Computed values

ScPtIn (P-62m), (11-20) surface, ending in In over 2 Sc
functional: r²SCAN
work function: 3.7 eV